(101) surface of α-cristobalite SiO2 with 4.9 Q³ silanols/nm², band of the torsion of NH2 bonded to Hf (mixed with the bend of OH bonded to Hf and Si; one mode per cell) at the reacting site after the step O-HfBr3* + NH3 → O-HfBr2(NH2)* + HBr (earlier: HfBr4 binds at O-H and loses Br as HBr), computational cell 1.6 nm² in area; GGA-PBEsol (remark: not checked against measurements; another conformer than in r2SCAN+rVV10; the product may have lower forms; less sure, as it couples to atoms that were held); infrared intensity I⊥ (per cell, field perpendicular to the surface plane): 5.3 km/mol